Simulation summary

DFT-r2SCAN gives the tetragonal V₄MnFe₃ (111) surface [P4/mmm, #123] a WF of 4.22 eV.

DFT-r2SCAN predicts that Na2SiH6 [P-3m1] has an atomic volume of 9.4 Å^3/atom.

r²SCAN+U+rVV10 gives monoclinic Bi₃NiO₆ [P2₁/c, #14] a magnetic moment per atom of 0.10 μ_B/atom.

DFT-r2SCAN predicts that Ca2SnS4 [P21/m] has a computed minimum direct band gap of 2.12 eV.